Calculated properties

* bixbyite diindium trioxide (Ia-3, cubic), Zn–H complex (Zn(In)–H(i)), charge +1, spin 1/2, on the In site with 6 O at a mean 2.19 Å, about C1 symmetry, nucleus: In with 6 O at 2.12 to 2.27 Å, 2.27 Å from the atom with the most spin: PBEsol on HSE06 geometries (remark: the isotropic part lacks core polarization) Fermi contact hyperfine parameter a of ¹¹⁵In -51.0 MHz, ¹¹⁵In dipolar hyperfine coupling T (A∥ = A_iso + 2T) -1.69 MHz